Computed values

According to DSH, a neutral In vacancy in KInP (C2/m) (36-atom cell) (remark: doubtful) has a total magnetization of the cell of 1 Bohr magnetons.

At the DFT-PBEsol level, Ti substituting for Mg in bridgmanite (MgSiO3) (Pnma) (1 in 8) shows a total magnetization of the cell of 2 Bohr magnetons and a largest single-site spin moment (m_max) of 1.379 Bohr magnetons.

According to rev-vdW-DF2, the neutral As vacancy (site 1 of 3) in As2 Te1 (P3̄m1) (63-atom cell) (remark: doubtful) has a total magnetization of the cell of 0.001 Bohr magnetons and a largest single-site spin moment (m_max) of 0.000 Bohr magnetons.

At the DFT-HSE06 level, Hg at the In position in delafossite AgInO₂ (R3̄m) (1 in 7) (remark: doubtful) shows a total magnetization of the cell of 1 Bohr magnetons.

At the DFT-r2SCAN level, Mg at the Mn position in Cu2 In1 Mn1 (Fm3̄m) (1 in 8) (remark: doubtful) shows a total magnetization of the cell of 28.44 Bohr magnetons.

At the DFT-PBEsol level, the neutral B vacancy (site 1 of 2) in B1 Ga2 P3 (P3m1) (48-atom cell) (remark: doubtful: the moment doesn't fit the electron count, so bands are partly filled on this k-mesh) shows a total magnetization of the cell of 0.560 Bohr magnetons and a largest single-site spin moment (m_max) of 0.064 Bohr magnetons.

According to DFT-r2SCAN, Bi at the Sn position in a sheet of S4 Sn1 Te1 (1 in 12) (remark: doubtful) has a total magnetization of the cell of 1 Bohr magnetons.

According to DFT-r2SCAN, Zn at the Cr position in Cl6 Cr1 Na1 Rb2 (Fm3̄m) (1 in 4) has a total magnetization of the cell of 8.019 Bohr magnetons and a largest single-site spin moment (m_max) of 2.735 Bohr magnetons.

According to DFT-PBEsol, the neutral Rb vacancy (site 1 of 2) in Cl6 La1 Rb3 (R3̄) (30-atom cell) has a total magnetization of the cell of 1 Bohr magnetons and a largest single-site spin moment (m_max) of 0.117 Bohr magnetons.

According to HISS, Pb substituting for In (site 1 of 8) in In4P3Sb (P1) (1 in 16) (remark: doubtful) has a total magnetization of the cell of 0.500 Bohr magnetons and a largest single-site spin moment (m_max) of 0.045 Bohr magnetons.

According to DFT-PBEsol, a neutral S antisite on the Br site in a sheet of Br2 S2 Zr1 (30-atom cell) has a total magnetization of the cell of 1 Bohr magnetons and a largest single-site spin moment (m_max) of 0.146 Bohr magnetons.

According to DFT-r2SCAN, the neutral Sb vacancy in Ca2 O7 Sb2 (Fd3̄m) (44-atom cell) has a total magnetization of the cell of 5 Bohr magnetons and a largest single-site spin moment (m_max) of 0.546 Bohr magnetons.

At the DFT-r2SCAN level, C at the N position (site 2 of 4) in Al3 Ga1 In2 N6 (R3) (1 in 24) shows a total magnetization of the cell of 1 Bohr magnetons and a largest single-site spin moment (m_max) of 0.382 Bohr magnetons.

According to DFT-r2SCAN, Nb at the Al position (6-fold site) in θ-Al₂O₃ (C2/m) (1 in 12) has a total magnetization of the cell of 2 Bohr magnetons.

According to DFT-r2SCAN, Fe at the Co position (site 2 of 2) in Cl2 Co3 O10 Se4 (C2/m) (1 in 6) has a total magnetization of the cell of 19 Bohr magnetons and a largest single-site spin moment (m_max) of 3.541 Bohr magnetons.

At the DFT-r2SCAN level, S at the O position (2-fold site) in Ge1 Ni1 O4 Zn1 (Cmcm) (1 in 16) (remark: not the ground state) shows a total magnetization of the cell of 8 Bohr magnetons and a largest single-site spin moment (m_max) of 1.702 Bohr magnetons.

At the DFT-PBEsol level, Cr at the Mn position (site 2 of 2) in Mn1 Sb2 Te4 (P1̄) (1 in 4) (remark: not the ground state; doubtful: the moment doesn't fit the electron count, so bands are partly filled on this k-mesh) shows a total magnetization of the cell of 18.5 Bohr magnetons and a largest single-site spin moment (m_max) of 4.156 Bohr magnetons.

At the DFT-PBEsol level, the neutral Ga vacancy (site 1 of 4) in Ga4 Ge1 Se7 (Pc) (48-atom cell) (remark: doubtful) shows a total magnetization of the cell of 0.274 Bohr magnetons and a largest single-site spin moment (m_max) of 0.067 Bohr magnetons.

According to DFT-r2SCAN, the neutral Ni vacancy in Al3 Co2 Ni1 (P3m1) (54-atom cell) (remark: doubtful: the cells may differ in a second way, such as a distortion that only some of them made, so their differences needn't come from the stated change) has a total magnetization of the cell of 27.24 Bohr magnetons and a largest single-site spin moment (m_max) of 1.805 Bohr magnetons.

According to DFT-r2SCAN, O at the F position (site 1 of 3) in Cu1 F5 Zn1 (C2/c) (1 in 20) (remark: not the ground state; doubtful: the cell isn't fully relaxed) has a total magnetization of the cell of 9 Bohr magnetons and a largest single-site spin moment (m_max) of 1.229 Bohr magnetons.

According to DFT-r2SCAN, N at the O position (next to 2 Ti) in Ba3 Hf1 O9 Ti2 (Amm2) (11.1% N) has a total magnetization of the cell of 1 Bohr magnetons.

At the DFT-r2SCAN level, the neutral B vacancy in Ag1 B1 Ge1 O4 (I4̄) (28-atom cell) (remark: doubtful: the moment doesn't fit the electron count, so bands are partly filled on this k-mesh) shows a total magnetization of the cell of 1.222 Bohr magnetons and a largest single-site spin moment (m_max) of 0.155 Bohr magnetons.

According to AM05, Au at the Zr position in reidite (ZrSiO₄) (12.5% Au) has a total magnetization of the cell of 1 Bohr magnetons and a largest single-site spin moment (m_max) of 0.372 Bohr magnetons.

According to rev-vdW-DF2, Rh substituting for Sr in SrSiO3 (Pm-3m) (1 in 8) has a total magnetization of the cell of 3.001 Bohr magnetons and a largest single-site spin moment (m_max) of 2.300 Bohr magnetons.

According to DFT-PBEsol, the neutral Al vacancy (site 6 of 6) in Al3 As4 Ga1 (P3m1) (64-atom cell) (remark: doubtful) has a total magnetization of the cell of 1.059 Bohr magnetons.

According to DFT-r2SCAN, the neutral N vacancy (site 1 of 3) in Ba1 Fe1 N3 (P1̄) (30-atom cell) (remark: doubtful) has a total magnetization of the cell of 3.003 Bohr magnetons and a largest single-site spin moment (m_max) of 1.971 Bohr magnetons.

At the DFT-r2SCAN level, the neutral In vacancy (site 7 of 7) in Al1 As5 In7 Sb3 (Pm) (32-atom cell) (remark: doubtful) shows a total magnetization of the cell of 0.499 Bohr magnetons and a largest single-site spin moment (m_max) of 0.059 Bohr magnetons.

At the DFT-PBEsol level, Cd at the Al position in Al2 Ba1 Bi2 O7 (R32) (25% Cd) shows a total magnetization of the cell of 1 Bohr magnetons and a largest single-site spin moment (m_max) of 0.316 Bohr magnetons.

According to TM, Li at the Mg position in C3 Mg2 (Pnnm) (1 in 16) (remark: doubtful: the moment doesn't fit the electron count, so bands are partly filled on this k-mesh) has a total magnetization of the cell of 0.777 Bohr magnetons and a largest single-site spin moment (m_max) of 0.062 Bohr magnetons.

At the r2SCAN+rVV10 level, Co at the Ge position in stannite Cu₂HgGeS₄ (I4̄2m) (1 in 5) shows a total magnetization of the cell of 1 Bohr magnetons and a largest single-site spin moment (m_max) of 1.946 Bohr magnetons.

According to DFT-PBEsol, Cd at the Al position (site 1 of 3) in Al3 In1 N4 (R3m) (1 in 12) (remark: doubtful: the moment doesn't fit the electron count, so bands are partly filled on this k-mesh) has a total magnetization of the cell of 0.625 Bohr magnetons and a largest single-site spin moment (m_max) of 0.138 Bohr magnetons.

At the DFT-PBEsol level, the neutral Fe vacancy in F6 Fe1 Li1 Tl2 (Fm3̄m) (40-atom cell) shows a total magnetization of the cell of 14 Bohr magnetons and a largest single-site spin moment (m_max) of 3.990 Bohr magnetons.